monoclinic Ru2O2I3Br (C2, #5) | rev-vdW-DF2 (remark: doubtful) | DOS within ~0.2 eV of E_F 0.500 states/eV per atom